First-principles data

1. Ge diffusion along the (11-22)[1-100] symmetric tilt grain boundary in hcp Ru: r2SCAN (remark: this method missed its lab check) E_m(Ge_Ru–V_Ru) along [1-100] 1.98 eV, E_m(Ge_Ru–V_Ru) along [11-2-3] 1.66 eV